Simulation summary

- β-Si3N4, manganese at the silicon position, charge -2, spin 5/2, about Cs symmetry, nucleus: N with 3 Si at 1.73 to 1.76 Å, 3.05 Å from the atom with the most spin: DD-PBE0 on HSE06 geometries a_iso(¹⁴N) 0.67 MHz, ¹⁴N anisotropic hyperfine constant b (A∥ = a + 2b) 0.31 MHz, ¹⁴N quadrupole coupling constant e²qQ/h -2.43 MHz, spin density integrated over the atom's Voronoi cell 0.018 electrons